Q: What does DD-RSH-CAM give for substitutional Sc on the Mg site (ScMg) in rutile magnesium fluoride in P4_2/mnm (remark: this method missed its lab check)?
A: The q_max (stable charge states) is 1 e.